Simulation summary

crystal & symmetry & system & measured & functional & remark & result \\
\hline
CaGeO$_{2}$(O$_{2}$) & No. 14 & - & - & r²SCAN+rVV10 & - & mass density 4.44 g cm⁻³; energy relative to competing phases 93 meV per atom; cohesive energy 5.03 eV per atom \\
Re4MnAlB2 & P-6m2 & - & - & r2SCAN & - & magnetic moment per atom 0.00 μB per atom \\
Y$_{2}$O$_{3}$ & No. 62 & without spin polarization & Y2O3 (C): formation enthalpy -1905.3 kJ/mol (298 K) & r²SCAN+U & - & heat of formation -3.85 eV per atom \\
ZnGa$_{2}$SiO$_{6}$ & No. 129 & - & - & r2SCAN & - & V/N 12.9 Å^3/atom \\
Cs$_{3}$Na$_{2}$Al$_{3}$TiF$_{18}$ & No. 160 & - & - & r2SCAN & - & mass density 3.19 g cm⁻³; cohesive energy 4.88 eV per atom \\
Mo$_{3}$O$_{8}$ & No. 12 & - & - & r²SCAN+U & - & incompressibility 25 GPa \\
NbWFe$_{4}$ & No. 186 & (11-22) surface plane & - & r2SCAN & - & surface energy 2.77 J m⁻² \\
Cu$_{2}$MnTiO$_{6}$ & No. 1 & - & - & r²SCAN+U & - & largest atom-resolved magnetic moment 2.60 μB; saturation magnetization 0.59 T \\
Na3Zr2ClO6 & Cm & - & - & QSGW with the vertex & - & QP energy gap at the vertex-corrected QSGW level 6.52 eV; E$_{g}$^dir (QSGW + vertex) 6.53 eV \\
K$_{2}$Mn$_{3}$F$_{9}$ & No. 65 & - & - & r²SCAN+U & - & mass density 3.37 g cm⁻³; energy relative to competing phases 5 meV per atom; DOS at E$_{F}$ 0.15 per eV per atom \\
BaB4O7 & Pmn21 & - & - & r2SCAN & - & computed electronic band gap 7.54 eV \\
Ca3Zn2S5 & Pnma & (210) surface & - & r2SCAN & - & surface energy 0.74 J m⁻² \\
MnCo$_{2}$Ir & No. 129 & - & - & r2SCAN & - & largest atom-resolved magnetic moment 3.48 μB; saturation magnetization 0.00 T; magnitude of the spin polarisation P at the Fermi energy 0.00 %; ferromagnetic stabilization energy relative to the lowest competing magnetic order -69 meV per magnetic atom \\
CuCoAuSe$_{3}$ & No. 11 & - & - & r²SCAN+rVV10 & - & V/N 18.7 Å^3/atom \\
Mo$_{2}$CoNiPt$_{3}$ & No. 11 & - & - & r2SCAN & - & magnetic moment per atom 0.00 μB per atom \\
1T-CoTe$_{2}$ & - & (0001) surface plane, without spin polarization & - & r2SCAN & - & electron work function 5.06 eV \\
CsTiS$_{2}$ & No. 119 & - & - & HSE06 & the magnetic order is undecided & largest atom-resolved magnetic moment 0.82 μB; saturation magnetization 0.10 T; ferromagnetic stabilization energy relative to the lowest competing magnetic order 0.0 meV per magnetic atom \\
TiWO$_{5}$ & No. 14 & without spin polarization & - & r²SCAN+rVV10 & - & heat of formation -2.76 eV per atom \\
Ga$_{5}$Si & No. 15 & - & - & r2SCAN & - & magnetic moment per atom 0.00 μB per atom \\
GaZr$_{2}$MoN$_{5}$ & No. 6 & - & - & r2SCAN & - & V/N 12.3 Å^3/atom \\
Ni$_{2}$Pd$_{3}$ & No. 164 & double counting: fixed, bands: r2scan, kelvin: 600 & - & r²SCAN+DMFT at 600 K with a fixed double counting, paramagnetic & - & charge gap of the paramagnetic DMFT solution 0.0 eV; DMFT long-time local moment along one axis in the paramagnetic state, maximum over sites 0.53 μB; largest unscreened (instantaneous) local moment along one axis within DMFT 1.06 μB \\
rock-salt ZnO & No. 225 & - & ZnO (P63mc): saturation moment per atom 0.0045 μB (298 K, defect-induced, 480 nm sputtered oxygen-tuned film; thicker films diamagnetic, SQUID magnetometry) & PBEsol & - & magnetic moment per atom 0.00 μB per atom \\
LaCu$_{3}$O$_{6}$ & No. 74 & - & - & r2SCAN & - & V/N 12.7 Å^3/atom \\
BaMnO$_{2}$ & No. 62 & - & - & r²SCAN+U & - & shear modulus 33 GPa; Young's modulus (Y) 86 GPa \\
CaCuSnS2 & P4/nmm & - & - & r2SCAN & - & V/N 21.9 Å^3/atom \\
V$_{12}$Cu$_{3}$Ga$_{4}$AlN$_{4}$ & No. 146 & (11-23) surface plane & - & r2SCAN & - & surface energy 2.68 J m⁻² \\
Cu$_{3}$FeGa$_{2}$Rh$_{2}$O$_{9}$ & No. 187 & - & - & r²SCAN+U+rVV10 & - & V/N 11.2 Å^3/atom \\
Ge2NbO6 & Pc & - & - & r2SCAN & - & mass density 6.11 g cm⁻³; energy relative to competing phases 56 meV per atom; cohesive energy 5.60 eV per atom \\
LiAgAl$_{2}$Te$_{4}$ & No. 7 & - & - & r²SCAN+rVV10 & - & mass density 4.71 g cm⁻³; energy relative to competing phases 3 meV per atom; cohesive energy 3.40 eV per atom \\
SrTaSO$_{7}$ & No. 1 & - & - & r2SCAN & - & heat of formation -2.37 eV per atom \\
CuV8O20 & P-1 & - & - & r2SCAN & - & V/N 12.4 Å^3/atom \\
Ta$_{2}$WC$_{3}$ & No. 164 & - & - & r2SCAN & - & incompressibility 355 GPa \\